Computed values

Q: What does DFT (PBEsol) give for orthorhombic KGaOTe (#25) (remark: doubtful: the k-mesh, or the interpolation on it, may be too coarse)?
A: The density of states N(E) averaged over approximately EF ± 0.4 eV is 0.177 states/eV per atom.

Task: estimate the HSE06 hybrid DFT result for AgAu (Pm-3m) (1 + 1 superlattice).
Answer: theoretical bandgap 0.00 eV